According to vdW-DF3-opt1, the (10-10) surface plane of Sc3CoAl3Sn2 (space group P-62m) (d_slab = 12.0 Å) has a calculated band gap of 0.00 eV. According to GW (G0W0@r2SCAN), HfSi4Ge2C7 (space group Cm) has a calculated band gap of 1.81 eV.